DFT results

| formula | symmetry | system | theory | remark | result |
|---|---|---|---|---|---|
| monoclinic RbNaZnS$_2$ | C2/c | - | HSE | - | calculated smallest direct gap 3.419 eV |
| C6H4BrNO | P21/c | at 2 GPa | rVV10 | - | calculated smallest direct gap 2.439 eV |
| rhombohedral BiAlCl$_6$ | R$\bar{3}$ | - | GGA-PBEsol | doubtful: two programs disagree under PBEsol | k at 193 nm 0.870 |
| orthorhombic Ga$_3$Al$_2$P$_4$Sb | Imm2 | +4.5% biaxial strain in the (001) plane | r²SCAN | - | average electron effective mass 0.22 m₀ |
| orthorhombic Li$_5$PS$_4$Cl$_2$ | Amm2 | -1.5% uniaxial strain along [010] | GGA-PBEsol | - | harmonic mean of the directional hole effective masses 1.236 m₀; E(ε) − E(0) 0.576 meV atom⁻¹; uniaxial stress (+ tensile, − compressive) -0.602 GPa |
| monoclinic C$_2$N$_2$O$_6$S$_2$ | C2/c | - | DFT-LDA | - | calculated smallest direct gap 3.700 eV |
| tetragonal In$_2$GaAl$_2$N$_5$ | I$\bar{4}$m2 | - | r²SCAN | - | crystal density 5.613 g/cm³; average nearest-neighbor distance 1.985 angstrom; lattice parameter along the a axis 3.275 angstrom; c-axis length 23.35 angstrom; average N-site bond length (4 nearest neighbors) 2.016 angstrom |
| tetragonal HgAl$_8$ | I4/mmm | - | SG4 | doubtful | N(E) within ~0.2 eV of E$_F$ 0.326 states/eV per atom |